Computed values

DFT-PBEsol gives Hf2V2CN3 [P4/mmm, tetragonal] a bulk modulus K of 275 GPa. DFT (r2SCAN) gives Sr2La2Ag2SeS5 [Cm, monoclinic] a volume of 25.7 Å3/atom. PET-MAD-S 1.6 (machine-learned potential) predicts that ZrTiMoCu [F-43m, cubic] has a volume of 16.3 Å3/atom. OFR2 gives Zr6NiGa2 [P-62m, hexagonal] a formation energy of -0.44 eV/atom. DFT-PBEsol gives Ti2Si [I4/mcm, tetragonal] a volume of 15.1 Å3/atom. rVV10 gives PoTeSe4 [C2, monoclinic] a formation energy of -0.03 eV/atom. hybrid DFT (HSE06) predicts that YGaN2 [P2/m] has a calculated band-gap energy of 2.04 eV. DFT (r2SCAN) gives Ba2AsTaO6 [Fm-3m, cubic] a harmonic average of the effective mass of holes over crystal directions of 0.324 mₑ. r2SCANh predicts that TlBiS2 [R-3m, rhombohedral] has a calculated band-gap energy of 1.09 eV. In the lab, TlBiS2 (R-3m) shows a band gap of 0.4 eV. DFT-PBEsol gives Ba3Zn2Sb4 [C2/m, monoclinic] a bulk modulus K of 36 GPa. DFT (LDA) gives WN [Pm-3m] an electronic density of states near the Fermi level (within about 0.2 eV) of 0.289 states/eV per atom. HSE06+D3(BJ) gives Sr2K3TlO4 [Cm, monoclinic] (remark: doubtful) a conduction-band effective mass of 1.12 mₑ.